First-principles data

formula & space group & case & method & remark & result \\
\hline
TiFePt14 & P4/mmm & neutral Pt vacancy (site 5 of 5), 32-atom cell, from the pure elements & BEEF-vdW & doubtful: it includes the strain energy of another functional's geometry & ΔEf 0.94 eV \\
Ti11PbAu4 & Cc & middle impurity pair & PET-OMat-S (machine-learned potential) & - & pair association energy (negative favors association) 0.162 eV \\
Ba2Cu4AsSb3 & C222 & Cd-on-Sb substitution (4-fold site), on 1 of 9 sublattice sites & PET-OMat-S (machine-learned potential) & - & ΔE_sub 0.43 eV \\
ZrMoSi (100) & Pnma & 6.9 Å slab & HSE & doubtful: it includes the strain energy of another functional's geometry & surface formation energy 3.13 J/m^2 \\
MgCdZn4S6 & P3m1 & neutral S vacancy (site 4 of 6), 36-atom cell, from the pure elements & mBEEF & doubtful: it includes the strain energy of another functional's geometry & ΔEf 4.18 eV \\
Ta2NbN3 & Amm2 & neutral Nb monovacancy, 30-atom cell, μi = μi(pure element) & vdW-DF & doubtful: it includes the strain energy of another functional's geometry & ΔEf 2.94 eV \\
dicobalt carbide (001) & Pnnm & 7.1 Å slab & PET-OMat-S (machine-learned potential) & - & surface formation energy 2.50 J/m^2 \\
Ag3Cu & R-3m & - & EAM (force field) & without LO-TO splitting & highest phonon wavenumber at q = 0 (without LO–TO splitting) 203 cm-1 \\
BaAgCuSb2 & P4/nmm & - & GGA-PBEsol & - & lowest zone-centre optic mode frequency (negative when imaginary) 33.04 cm-1 \\
In5AsSb4 & R-3m & (11-20) surface, 6.3 Å film & HSE & doubtful: it includes the strain energy of another functional's geometry & surface formation energy 0.41 J/m^2 \\
Ca2MgAg3 (10-10) & P-3m1 & 4.3 Å slab & GGA-PBEsol & doubtful & electron work function 3.09 eV \\
Ti5Pt3 & P6_3/mcm & - & r²SCAN & - & lattice parameter along the a axis 7.793 angstrom; cell length c 4.963 angstrom \\
Ru7Ge2Si5 & P4/mmm & Ga-on-Si substitution (site 2 of 3), dopant: Ga, 20% & GGA-PBEsol & - & N(E) within ~0.4 eV of EF 0.235 states/eV per atom \\
NbWMo & - & (110) film, about 8 Å thick ({10-10} on the underlying hexagonal axes), with Ta for the outermost W & MS-PBEl & - & electron work function 3.65 eV \\
Ti2PdAl8 & P4/mmm & - & r2SCAN-L & - & N(E) within ~0.4 eV of EF 0.479 states/eV per atom \\
NbW3S3Se5 & Pm & neutral Se monovacancy (site 1 of 5), 24-atom cell, μi = μi(pure element) & vdW-DF2 & doubtful: it includes the strain energy of another functional's geometry & ΔEf 1.21 eV \\
BaMnGa3 & P4/mmm & Al-on-Ga substitution, on 1 of 18 sublattice sites & MACE-MPA-0 (machine-learned potential) & - & ΔE_sub 0.27 eV \\
Ti2Nb2C3 & P-1 & neutral Ti-on-Nb antisite defect, 28-atom cell, μi = μi(pure element) & DFT-LDA & doubtful: it includes the strain energy of another functional's geometry & ΔEf -0.32 eV \\
V6GeSb & Pm-3 & neutral interstitial N, 32-atom cell, μi = μi(pure element) & r²SCAN & - & ΔEf -0.20 eV \\
Rb4Hg2O (010) & C2/m & 8.5 Å slab & DFT-LDA & doubtful: it includes the strain energy of another functional's geometry & surface formation energy 0.21 J/m^2 \\
Mg2AgAlSe4 (100) & I-42m & 11.9 Å slab & GGA-PBEsol & - & EA 4.78 eV \\
MgZnO2 (100) & P4/nmm & 7.5 Å slab & HISS & doubtful: it includes the strain energy of another functional's geometry & surface formation energy 2.13 J/m^2 \\
strontium tellurite & P2_1/c & Bi-on-Te substitution, on 1 of 8 sublattice sites & SOGGA11 & doubtful: it includes the strain energy of another functional's geometry & ΔE_sub 1.94 eV \\
V2MnBr6 & C2/m & - & r2SCAN+rVV10 & not the ground state & magnetic moment 1.22 μB/atom \\